Calculated properties

ordered PbS0.5Se0.5(100) surface in P4/nmm, slab thickness = 4.3 Å
functional: HSE06@PBE
E_vac − E_CBM: 2.98 eV

As2Se3, sheet
functional: PBE
E_vac − E_CBM: 4.33 eV

Ga2AlAs3(100) surface in Imm2, slab thickness = 6.0 Å
functional: PBEsol
E_vac − E_CBM: 4.96 eV

InBP2(11-20) surface in R3m, slab thickness = 5.4 Å
functional: PBE
E_vac − E_CBM: 4.17 eV

Sn3SSe5, neutral Se vacancy (site 2 of 5) in a sheet, 27-atom cell
functional: PBEsol
remark: doubtful
E_vac − E_CBM: 4.88 eV

Ga2AlN3(11-20) surface in P3m1, slab thickness = 9.5 Å
functional: HSE06
E_vac − E_CBM: 3.52 eV

Na2Te in Fm-3m, (111) surface, 8.4 Å film
functional: HSE06@PBE
E_vac − E_CBM: 1.73 eV

rock-salt potassium iodide(001) surface, slab thickness = 14.4 Å
functional: PBE
E_vac − E_CBM: 1.83 eV
observed: KI (Fm-3m): electron affinity = 1.1 eV

ordered In0.5Ga0.5Se0.5Te0.5, nanosheet
functional: BLYP
remark: doubtful
E_vac − E_CBM: 4.19 eV

ordered Cd0.2Hg0.8S(100) surface in Imm2, slab thickness = 4.2 Å
functional: LDA
E_vac − E_CBM: 4.42 eV

ordered Sc0.5Al0.5N(001) surface in I4_1/amd, slab thickness = 6.3 Å
functional: rev-vdW-DF2
E_vac − E_CBM: 2.58 eV

ordered Ge0.5Si0.5O2(110) surface in C222_1, slab thickness = 14.9 Å
functional: PBEsol
E_vac − E_CBM: 4.09 eV

wurtzite aluminium arsenide(11-20) surface, slab thickness = 4.0 Å
functional: PBEsol
E_vac − E_CBM: 3.76 eV
observed: AlAs (F-43m): electron affinity = 3.5 eV (300 K)

tungsten telluride, neutral tellurium-site vacancy in a sheet, 36-atom supercell
functional: PBEsol
remark: doubtful
E_vac − E_CBM: 3.80 eV

ordered In0.6Al0.4P0.2As0.8(010) surface in Cm, slab thickness = 8.4 Å
functional: PBE
E_vac − E_CBM: 3.91 eV

BiSbTe3 in R3m, nanosheet, 1 monolayer
functional: r²SCAN+D4
remark: doubtful
E_vac − E_CBM: 4.18 eV

BiSb3S2Te4(010) surface in Cm, slab thickness = 4.2 Å
functional: HSE03
E_vac − E_CBM: 3.49 eV

wolframite indium orthotantalate(001) surface in P2/c, slab thickness = 5.2 Å
functional: HSE06@PBE
E_vac − E_CBM: 3.63 eV

ordered Rb0.5K0.5Cl(110) surface in P4/mmm, slab thickness = 6.3 Å
functional: PBEsol
E_vac − E_CBM: 1.11 eV

ordered MgS0.2Se0.6Te0.2(100) surface in Imm2, slab thickness = 8.6 Å
functional: PBE+D4
E_vac − E_CBM: 3.44 eV

B1 sodium hydride(001) surface, slab thickness = 12.0 Å
functional: PBEsol
E_vac − E_CBM: 0.86 eV

AgInI4 in P2/m, nanosheet, 3-layer
functional: HSE06@PBE
E_vac − E_CBM: 4.88 eV

ordered Ga0.75Al0.25N(11-20) surface in P3m1, slab thickness = 8.0 Å
functional: HSE06@PBE
E_vac − E_CBM: 3.59 eV

SrMg2Bi2(11-20) surface in P-3m1, slab thickness = 4.8 Å
functional: HSE06@PBE
E_vac − E_CBM: 2.97 eV